DFT results

| Compound | Symmetry | System | Functional | Remark | Result |
|---|---|---|---|---|---|
| Nb4AlC3 MAX phase | - | -0.75% uniaxial strain along [1-100] | DFT (PBE) | - | DOS within ~0.4 eV of EF 0.284 states/eV per atom |
| Ir3AgCu4Al8 | Cm, #8 | -0.5% biaxial strain in the (100) plane | DFT (PBE) | - | DOS within ~0.4 eV of EF 0.307 states/eV per atom; strain energy Es 0.604 meV/atom; average in-plane stress (tensile positive) -1.205 GPa |
| MgAl | R-3m | - | rSCAN | - | DOS within ~0.4 eV of EF 0.395 states/eV per atom |
| Pt3Ni4Ge3Si | P3m1, #156 | +1.6% biaxial strain in the (0001) plane | r2SCAN+rVV10 | - | DOS within ~0.4 eV of EF 0.424 states/eV per atom |
| ZrTiGe2Si2 | P2, #3 | -0.5% biaxial strain in the (001) plane | r2SCAN meta-GGA | - | DOS within ~0.4 eV of EF 0.341 states/eV per atom; strain energy Es 0.818 meV/atom; average in-plane stress (tensile positive) -1.395 GPa |
| SnSi2CGe2 | P3m1, #156 | at 10 GPa | WC+SOC | - | DOS within ~0.4 eV of EF 0.154 states/eV per atom |
| InBN2 | R32, #155 | at 12 GPa | TPSS | - | DOS within ~0.4 eV of EF 0.112 states/eV per atom |
| InCuO | Aem2, #39 | -2% uniaxial strain along [100] | revPBE | - | DOS within ~0.4 eV of EF 0.188 states/eV per atom; strain energy Es 0.178 meV/atom; tension-positive uniaxial stress -0.184 GPa |
| W3ReS2Se6 | Pm, #6 | - | DFT-LDA | - | DOS within ~0.4 eV of EF 0.207 states/eV per atom |
| CaHfAl5Sb5 | Cm, #8 | +0.5% biaxial strain in the (010) plane | DFT (PBEsol) | - | DOS within ~0.4 eV of EF 0.431 states/eV per atom; strain energy Es 0.185 meV/atom; average in-plane stress (tensile positive) 0.364 GPa |
| Ta2Zr3MoC6 | P3m1 | - | r2SCAN meta-GGA | - | DOS within ~0.4 eV of EF 0.289 states/eV per atom |
| NbSiC2 | P-4m2, #115 | Pm order with 67% unlike pairs | DFT (PBEsol) | doubtful | DOS within ~0.4 eV of EF 0.581 states/eV per atom |
| TaNb5N6 | C2/m, #12 | - | optB88-vdW | - | DOS within ~0.4 eV of EF 0.380 states/eV per atom |
| α-Ti3C2Si | - | - | DFT-LDA | - | DOS within ~0.4 eV of EF 0.297 states/eV per atom |
| MoVSn2Se8 | P2/m, #10 | at 4 GPa | rev-vdW-DF2 | - | DOS within ~0.4 eV of EF 0.554 states/eV per atom |
| CSi3 | Cm | - | DFT (PBEsol) | - | DOS within ~0.4 eV of EF 0.230 states/eV per atom |
| TaAl5 | R-3c | +1.5% uniaxial strain along [0001] | r2SCAN meta-GGA | - | DOS within ~0.4 eV of EF 0.268 states/eV per atom |
| TaCoAl10 | R-3, #148 | -0.8% biaxial strain in the (0001) plane | DFT (PBEsol) | - | DOS within ~0.4 eV of EF 0.352 states/eV per atom; strain energy Es 1.310 meV/atom; average in-plane stress (tensile positive) -1.774 GPa |
| η-MgZn2 | P63/mmc | - | revTPSS | doubtful | DOS within ~0.4 eV of EF 0.268 states/eV per atom |
| Co3S4 (cobalt(II,III) sulfide) | Fd-3m, #227 | +2% biaxial strain in the (001) plane, other dimensions held | DFT (PBEsol) | - | DOS within ~0.4 eV of EF 0.665 states/eV per atom; strain energy Es 11.80 meV/atom; average in-plane stress (tensile positive) 6.234 GPa |
| α-Ta5Si3 | I4/mcm | - | DFT-LDA | - | DOS within ~0.4 eV of EF 0.361 states/eV per atom |
| Ta3NbV2N6 | P321 | - | DFT (PBE) | doubtful | DOS within ~0.4 eV of EF 0.223 states/eV per atom |
| Ti4CrMoN6 | C2/m | +3.6% uniaxial strain along [100] | r2SCAN meta-GGA | - | DOS within ~0.4 eV of EF 0.368 states/eV per atom; spin polarization near the Fermi level -7.39 %; maximum site-projected spin moment 2.224 Bohr magnetons |
| HfWTi2O8 | Imm2, #44 | -1.6% uniaxial strain along [010] | r2SCAN meta-GGA | doubtful: the average over energy may be far from the value at the Fermi level itself, and can even change the other way | DOS within ~0.4 eV of EF 0.283 states/eV per atom; spin polarization near the Fermi level 72.43 % |